r2SCAN predicts that a neutral vanadium vacancy (Vac_{V}) (site 2 of 3) in vanadium tin oxide (V3SnO8) [P2, monoclinic] (supercell of 24 atoms) has a density of electronic states g(E) within roughly 0.4 eV on either side of the Fermi level of 0.063 states/eV per atom, a spin polarization P close to the Fermi level of 72.44 %, a total magnetization of the cell of 1 Bohr magnetons and a largest atomic spin magnetic moment of 0.806 Bohr magnetons.

r2SCAN gives W substituting for Mo in ZrMoSi [Pnma] (12.5% W) a lattice parameter along the a axis of 6.977 Å, a lattice parameter b of 3.530 Å, a c of 8.218 Å, a mean distance between the dopant and its 6 nearest neighbours of 2.636 Å and a change in average atomic volume of -0.012 %.